First-principles data

distorted, bare (100) slab of cubic TaN, surface Ta atom (bonded to 4 N, and to Cl of the adsorbate; 0.7 Å below the adsorbate-free surface's top heavy atom) beside reacted SiCl2 (split into ClSi (on N and Ta) and Cl (on Ta)), surface coverage 0.65 nm⁻²
functional: RPBE ΔSCF on r²SCAN+rVV10 geometries
remark: its lab check passed, but had no case like this; the thin slab distorts; the surface is metastable, as it has a lower form; includes a rearrangement of the slab; the slab is probably too thin, so it may be 0.4 eV off; other products may be lower
core-level Ta 4f7/2 binding-energy shift (relative to the substrate's own line): -0.65 eV